DFT results

Crystal; System; Method; Remark; Result
a-InGaZnO (In:Ga:Zn = 3:1:1); "O atom (bonded to 3 In; 3.13 Å from the defect) at an O vacancy (charge +2; the missing O was bonded to 3 In; nearest metals In at 2.2 Å, In at 2.5 Å, In at 3.1 Å, Ga at 3.5 Å and In at 3.5 Å)"; r²SCAN; "not checked against measurements; a learned potential made the glass; without the cell's charged background, about 0.2 eV higher per unit of positive charge; with the core hole its sign may differ"; "initial-state O 1s core-level shift (CLS) from the mean O binding energy in the defect-free film 0.16 eV; O 1s binding energy shift in the initial-state approximation, relative to the same atom without the defect 0.09 eV"
a-InGaZnO (In:Ga:Zn = 1:2:1); O atom (bonded to 1 In and 2 Ga at 1.84 to 2.06 Å), quenched structure 8, no defects; HSE06 on r²SCAN geometries; "such values missed their lab check; a learned potential made the glass"; C_Q(¹⁷O) 5.29 MHz